crystal, system, method, remark, residual energy change ΔE (relaxed slab and departed species at rest minus unperturbed slab and free projectile) [eV]
rearranged form of amorphous SiO2 with F, "one impact of a neutral 15 eV Ar atom, incident along the normal, on a line that passes 0.56 Å from F 1.4 Å below the top and 0.92 Å from Si 2.3 Å below the top, slab at 0 K", r2SCAN, "not checked against measurements; one trajectory, not a mean; a learned potential made the glass", 0.96
Si(111) with one chemisorbed chlorine atom on every atop site, "one impact of a neutral 50 eV Ar atom, θ = 0°, impact point 0.1 Å from the uppermost Si atom, impact parameter 0.10 Å to an Cl at +2.1 Å and 0.10 Å to an Si at 0 Å relative to the top, Ts = 0 K", PBEsol on r2SCAN geometries, "not checked against measurements; the slab is thin for this impact; one trajectory, not a mean", 6.00
"fluorinated monoclinic HfO2(-111), with 18.3 F per nm², after adding 6.1 HF per nm²", "one impact of a neutral 50 eV Ar atom, incident along the surface normal, aim point 0.1 Å from the topmost Hf, trajectory 1.11 Å from one F (1.6 Å above the top) and 1.72 Å from another F (1.2 Å above the top), T = 0 K", r2SCAN+rVV10 on r2SCAN geometries, "not checked against measurements; a longer run might end differently; one trajectory, not a mean", 3.97